Simulation summary

[r2SCAN + Landauer transport] interstitial O solute at an asymmetric Σ23 40.5° grain boundary in bcc Mo with (5 -14 3)/(-5 -13 6) boundary planes, site at rank 1 of 86 in descending stability according to a machine-learned interatomic potential, solute atoms per area 0.66 nm⁻² (remark: this method missed its lab check on pure metals' clean boundaries): specific resistance added to the clean boundary's = 0.027 fΩ m², specific resistance = 0.954 fΩ m², mean electron reflection probability (incident from the (5 -14 3) grain) = 54.1 %, mean electron reflection probability (incident from the (-5 -13 6) grain) = 53.4 %, Landauer conductance per area = 0.5633 ×10¹⁵ S/m²
[PBEsol + Landauer transport] N at a (11-22)[1-100] STGB in hcp Ru, interstitial occupancy, solute areal density of 1.06×10¹⁴ cm⁻² (remark: the same calculation in r2SCAN missed its lab check on pure metals' clean boundaries; may not be converged): specific resistance added to the clean boundary's = 0.049 fΩ m², specific resistance = 0.442 fΩ m², mean electron reflection probability = 42.5 %, Landauer conductance per area = 0.9610 ×10¹⁵ S/m²
[r2SCAN + Landauer transport] sulfur substituted on the Cu sublattice at the symmetric (101)[010] tilt grain boundary in θ-CuAl2, 1.08 at/nm² of solute (remark: this method missed its lab check on pure metals' clean boundaries; a lower structure of the clean boundary exists; may not be converged): specific resistance added to the clean boundary's = 0.129 fΩ m², specific resistance = 0.797 fΩ m², mean electron reflection probability = 43.8 %, Landauer conductance per area = 0.5493 ×10¹⁵ S/m²
[PBEsol + Landauer transport] fcc Cu Σ3(111)[1-10] symmetric tilt GB (coherent twin) with Zn solute, taking the place of copper atoms, 3.01 solute atoms per square nanometre (remark: the same calculation in r2SCAN missed its lab check on pure metals' clean boundaries; the solute hardly binds there; the solute's site lies off the boundary plane; may not be converged): specific resistance added to the clean boundary's = 0.0019 fΩ m², specific resistance = 0.0285 fΩ m², mean electron reflection probability = 3.08 %, Landauer conductance per area = 1.080 ×10¹⁵ S/m²
[PBEsol + Landauer transport] Ta_Al substitution at the Σ3 (112)[1-10] STGB in CsCl-type RuAl, 1.15 at/nm² of solute (remark: the same calculation in r2SCAN missed its lab check on pure metals' clean boundaries; may not be converged): specific resistance added to the clean boundary's = 0.040 fΩ m², specific resistance = 0.662 fΩ m², mean electron reflection probability = 47.5 %, Landauer conductance per area = 0.7172 ×10¹⁵ S/m²
[LAK + Landauer transport] Al at the Σ5 (001) twist grain boundary in fcc Ir, substituting for Ir, 2.71 solute atoms per nm² (remark: the same calculation in r2SCAN missed its lab check on pure metals' clean boundaries; may not be converged): specific resistance added to the clean boundary's = 0.15 fΩ m², specific resistance = 0.774 fΩ m², mean electron reflection probability = 60.6 %, Landauer conductance per area = 0.7839 ×10¹⁵ S/m²
[PBEsol + Landauer transport] C at the asymmetric 52.2° grain boundary (3 -4 0)/(2 -11 10) (Σ75) in fcc Rh, lowest arrangement found, 5.54 solute atoms per nm² (remark: the same calculation in r2SCAN missed its lab check on pure metals' clean boundaries; the solute changed the boundary's structure; a lower structure may exist): specific resistance added to the clean boundary's = 0.096 fΩ m², specific resistance = 0.519 fΩ m², mean electron reflection probability (incident from the (3 -4 0) grain) = 54.8 %, mean electron reflection probability (incident from the (2 -11 10) grain) = 54.3 %, Landauer conductance per area = 1.051 ×10¹⁵ S/m²
[r2SCAN + Landauer transport] substitutional Cl on the Ni site of the Σ9(221)[1-10] symmetric tilt grain boundary in CsCl-type NiAl, 1.35 at/nm² of solute (remark: this method missed its lab check on pure metals' clean boundaries; a lower structure may exist; may not be converged): specific resistance added to the clean boundary's = 0.090 fΩ m², specific resistance = 1.21 fΩ m², mean electron reflection probability = 56.1 %, Landauer conductance per area = 0.4650 ×10¹⁵ S/m²
[r2SCAN + Landauer transport] interstitial C solute at the (101) twin interface in NiSi with the MnP structure, 0.99 at/nm² of solute (remark: this method missed its lab check on pure metals' clean boundaries; a lower structure may exist; may not be converged): specific resistance added to the clean boundary's = -0.35 fΩ m², specific resistance = 1.32 fΩ m², mean electron reflection probability = 45.2 %, Landauer conductance per area = 0.3415 ×10¹⁵ S/m²
[LAK + Landauer transport] Cl substituting for Si at the (112)[1-10] symmetric tilt grain boundary in C11b MoSi2, 2.44 solute atoms per nm² (remark: the same calculation in r2SCAN missed its lab check on pure metals' clean boundaries; may not be converged; sensitive to the cell, as the crystal has few channels): specific resistance added to the clean boundary's = 0.8 fΩ m², specific resistance = 17.1 fΩ m², mean electron reflection probability = 66.6 %, Landauer conductance per area = 0.03886 ×10¹⁵ S/m²
[LAK + Landauer transport] N interstitial at a (101) twin boundary in C54-phase TiSi2, 2.49 at./nm² of solute, a < b < c (remark: the same calculation in r2SCAN missed its lab check on pure metals' clean boundaries; may not be converged): specific resistance added to the clean boundary's = 0.424 fΩ m², specific resistance = 1.39 fΩ m², mean electron reflection probability = 47.3 %, Landauer conductance per area = 0.3409 ×10¹⁵ S/m²